Computed values

When a Sb substitutional on Te (site 1 of 4) in Cd6HgSe3Te4 [Imm2, orthorhombic] (1 in 8) is calculated with LDA (remark: doubtful: it includes the strain energy of another functional's geometry), the substitution energy is 1.51 eV.

We ran HSE06 on a Ni substitutional on B in chalcopyrite CuBS2 (1 in 10) (remark: doubtful: it includes the strain energy of another functional's geometry) and found that its substitution energy is 0.63 eV.

We ran r²SCAN on a N substitutional on O (4-fold site) in RbFeS2O8 [P-3, trigonal] (1 in 24) (remark: not the ground state) and found that its substitution energy is 5.44 eV.

We ran PBEsol on Co substituting for Ni in ScNi4Cd [F-43m] (1 in 16) and found that its substitution energy is 0.51 eV.

We ran SevenNet-0 (machine-learned potential) on an As substitutional on O in Ca3SiO [Imma, orthorhombic] (1 in 6) and found that its substitution energy is 5.90 eV.

When a Mg substitutional on Li in potassium lithium lutetium antimonide (KLi2LuSb2) [P-3m1, trigonal] (1 in 18) is calculated with optB88-vdW (remark: doubtful: it includes the strain energy of another functional's geometry), the substitution energy is 1.06 eV.

We ran OFR2 on an In substitutional on Ge (site 7 of 9) in Sn2Ge9Si [P3m1, trigonal] (1 in 36) (remark: doubtful: it includes the strain energy of another functional's geometry) and found that its substitution energy is 0.44 eV.

When Cl substituting for O (site 2 of 3) in CsTaP2O8 [C2/m] (1 in 24) is calculated with PBEsol, the substitution energy is 3.36 eV.

When a Ca substitutional on Zn in rock-salt ZnO (1 in 27) is calculated with mBEEF (remark: doubtful: it includes the strain energy of another functional's geometry), the substitution energy is -3.09 eV.

When a Lu substitutional on La (next to 3 As, 2 Bi and 1 Sb) in La4As2SbBi [P2/m, monoclinic] (1 in 16) is calculated with TM (remark: doubtful: it includes the strain energy of another functional's geometry), the substitution energy is 0.71 eV.

We ran rev-vdW-DF2 on an In substitutional on Cd (next to 1 S and 3 Te) in CdZn3S3Te [P3m1, trigonal] (1 in 6) (remark: doubtful: it includes the strain energy of another functional's geometry) and found that its substitution energy is 0.77 eV.

We ran r²SCAN on a Sn substitutional on Sb in In4As3Sb [P1, triclinic] (1 in 4) and found that its substitution energy is 1.06 eV.

When a Rh substitutional on Al in A15 Nb3Al [Pm-3n, cubic] (1 in 8) is calculated with r2SCAN+SOC, the substitution energy is -0.63 eV.

When a Sb substitutional on Ge (site 2 of 3) in tin germanide (Sn3Ge5) [Fmm2, orthorhombic] (1 in 20) is calculated with LDA, the substitution energy is 0.41 eV.

We ran PBEsol on a Si substitutional on B in In2BNP2 [P3m1, trigonal] (1 in 4) and found that its substitution energy is -0.46 eV.

When a Fe substitutional on S in indium sulfide (InS) [Pnnm, orthorhombic] (1 in 16) is calculated with PET-OMat-S (machine-learned potential), the substitution energy is 3.52 eV.

When Sc substituting for Nb in Nb2Mo2C3 [C2/m] (1 in 8) is calculated with MS-B86bl (remark: doubtful: it includes the strain energy of another functional's geometry), the substitution energy is -0.75 eV.

We ran vdW-DF2 on a Mo substitutional on W in chromium titanium tungsten carbide (Cr2Ti2WC5) [R-3m, rhombohedral] (1 in 4) (remark: doubtful: it includes the strain energy of another functional's geometry) and found that its substitution energy is -0.16 eV.

When a Ni substitutional on Co in SrCo2Ga3 intermetallic [Cmcm, orthorhombic] (1 in 8) is calculated with optB86b-vdW (remark: doubtful: it includes the strain energy of another functional's geometry), the substitution energy is -0.37 eV.

When an As substitutional on O in La2OS2 [Ibam, orthorhombic] (1 in 6) is calculated with LDA (remark: doubtful: it includes the strain energy of another functional's geometry), the substitution energy is 7.09 eV.

We ran mBEEF on P substituting for Sb (site 3 of 3) in Ga2AlAsSb2 [P2] (1 in 8) (remark: doubtful: it includes the strain energy of another functional's geometry) and found that its substitution energy is -0.39 eV.

When an As substitutional on Sb (next to 3 Ga and 1 In) in InGa3PSb3 [P1, triclinic] (1 in 12) is calculated with HSE06 (remark: doubtful: it includes the strain energy of another functional's geometry), the substitution energy is -0.48 eV.

When a Ti substitutional on P in AgCu2PS4 [Pmn2_1, orthorhombic] (1 in 4) is calculated with r2SCAN+D3(BJ), the substitution energy is -2.53 eV.

We ran HSE06 on an Ir substitutional on Pt (10-fold site) in molybdenum platinum silicide (MoPt2Si3) [Pmc2_1, orthorhombic] (1 in 8) and found that its substitution energy is -0.10 eV.